DFT results

PaRu2Au (P4/mmm) / r2SCAN meta-GGA / mean Bader basin volume (Pa): 17.4 Å³ / mean Bader basin volume (Ru): 16.3 Å³ / mean Bader basin volume (Au): 18.6 Å³